Simulation summary

transition-state theory on r2SCAN+rVV10 run on amorphous SiO2 with a methylated surface, used as a model of SiOCH, having 2.8 Si-CH3 and 1.4 OH per square nanometer, reaction O-H* + Ru(EtCp)2 → O-Ru(EtCp)* + EtCpH (Ru(EtCp)2 = bis(ethylcyclopentadienyl)ruthenium) at a full inhibitor layer of (dimethylamino)trimethylsilane (bound by SiMe3(NMe2) + H* → SiC3H9* + C2H7N; 0.7 per nm²), 1.45 nm² supercell, gas pressure 10 Pa (remark: not checked against measurements; one patch of a glass that a learned potential made; the slab may have a lower form; with estimated vibrations) finished: log10 of the site-normalized net reaction rate in s⁻¹ at 150 °C, with competing channels neglected = -24.7, log10 of the site-normalized net reaction rate in s⁻¹ at 250 °C, with competing channels neglected = -19.2, log10 of the site-normalized net reaction rate in s⁻¹ at 350 °C, with competing channels neglected = -15.6
transition-state theory on optB88-vdW//r2SCAN+rVV10 run on amorphous Al2O3 surface with an OH density of 7.2 nm⁻², reaction [C6H5S]* + MoO2Cl2 → Cl* + [C6H5S]MoO2Cl at a full inhibitor layer of benzenethiol (bound by PhSH + OH* → C6H5S* + H2O; 2.7 per nm²), less one molecule per cell,, 1.11 nm² supercell, gas pressure 10 Pa (remark: not checked against measurements; from a constrained structure, not a true saddle; one patch of a glass that a learned potential made; the slab has a lower form; the true top may be higher; with estimated vibrations) finished: log10 of the site-normalized net reaction rate in s⁻¹ at 250 °C, with competing channels neglected = 4.2, log10 of the site-normalized net reaction rate in s⁻¹ at 400 °C, with competing channels neglected = 3.8, log10 of the site-normalized net reaction rate in s⁻¹ at 550 °C, with competing channels neglected = 3.2
transition-state theory on r2SCAN+rVV10 run on bare Ru(0001), reaction MoCl5 → MoCl4* + Cl* at a full inhibitor layer of ethanol (bound by EtOH → C2H5O* + ½ H2; 5.7 per nm²), less one molecule per cell,, 1.57 nm² cell, gas at 10 Pa (remark: not checked against measurements; an unconfirmed saddle; the inhibitors move aside, over an unknown barrier; the product can fall back, so it assumes a further step that takes 1 s; with estimated vibrations) finished: log10 of the site-normalized net reaction rate in s⁻¹ at 250 °C, with competing channels neglected = -3.8, log10 of the site-normalized net reaction rate in s⁻¹ at 400 °C, with competing channels neglected = -2.8, log10 of the site-normalized net reaction rate in s⁻¹ at 550 °C, with competing channels neglected = -2.2
transition-state theory on ωB97M-V//r2SCAN+rVV10 run on amorphous Si3N4 with 4.3 NH2 and 4.3 NH per nm², reaction [C2H3O2]* + Ru(EtCp)(NC4H4) → EtCp* + [C2H3O2]Ru(NC4H4) (Ru(EtCp)(NC4H4) = (ethylcyclopentadienyl)(pyrrolyl)ruthenium) at a full inhibitor layer of acetic acid (bound by AcOH + NH2* → C2H3O2* + NH3; 4.3 per nm²), 1.16 nm² cell, gas at 10 Pa (remark: not checked against measurements; from a constrained structure, not a true saddle; its edge-sharing tetrahedra may be unusually reactive; one patch of a glass that a learned potential made; the final products' energy is unknown; the slab has a lower form; with estimated vibrations) finished: log10 of the site-normalized net reaction rate in s⁻¹ at 150 °C, with competing channels neglected = -57.8, log10 of the site-normalized net reaction rate in s⁻¹ at 250 °C, with competing channels neglected = -47.1, log10 of the site-normalized net reaction rate in s⁻¹ at 350 °C, with competing channels neglected = -39.8
transition-state theory on optB88-vdW//r2SCAN+rVV10 run on clean W(110), reaction Mo(CO)6 → Mo(CO)5* + CO* at a full inhibitor layer of benzotriazole (bound by benzotriazole → C6H5N3*; 2.0 per nm²), less one molecule per cell,, 1.48 nm² supercell, gas pressure 10 Pa (remark: not checked against measurements; an upper limit; other bonds change too; with estimated vibrations) finished: log10 of the site-normalized net reaction rate in s⁻¹ at 150 °C, with competing channels neglected = 4.2, log10 of the site-normalized net reaction rate in s⁻¹ at 250 °C, with competing channels neglected = 4.2, log10 of the site-normalized net reaction rate in s⁻¹ at 350 °C, with competing channels neglected = 4.1
transition-state theory on optB88-vdW//r2SCAN+rVV10 run on amorphous HfO2 surface with an OH density of 6.7 nm⁻², reaction [C6H6N]* + Ru(tmm)(CO)3 → [C6H6N]Ru(tmm)(CO)2* + CO (Ru(tmm)(CO)3 = tricarbonyl(trimethylenemethane)ruthenium) at a full inhibitor layer of aniline (bound by aniline + OH* → C6H6N* + H2O; 4.2 per nm²), less one molecule per cell,, 1.19 nm² supercell, gas pressure 10 Pa (remark: not checked against measurements; from a constrained structure, not a true saddle; one patch of a glass that a learned potential made; with estimated vibrations) finished: log10 of the site-normalized net reaction rate in s⁻¹ at 150 °C, with competing channels neglected = -20.8, log10 of the site-normalized net reaction rate in s⁻¹ at 250 °C, with competing channels neglected = -16.9, log10 of the site-normalized net reaction rate in s⁻¹ at 350 °C, with competing channels neglected = -14.3
transition-state theory on optB88-vdW//r2SCAN+rVV10 run on clean (100) surface of TiN, reaction RuCp2 → Ru(C5H5)* + C5H5* (RuCp2 = bis(cyclopentadienyl)ruthenium), 1.16 nm² supercell, gas pressure 10 Pa (remark: r2SCAN+rVV10 missed its lab check on sticking probabilities; a structure isn't fully relaxed; with estimated vibrations) finished: log10 of the site-normalized net reaction rate in s⁻¹ at 150 °C, with competing channels neglected = -15.3, log10 of the site-normalized net reaction rate in s⁻¹ at 250 °C, with competing channels neglected = -12.3, log10 of the site-normalized net reaction rate in s⁻¹ at 350 °C, with competing channels neglected = -10.2, log10 of the site-normalized net reaction rate in s⁻¹ at 450 °C, with competing channels neglected = -8.7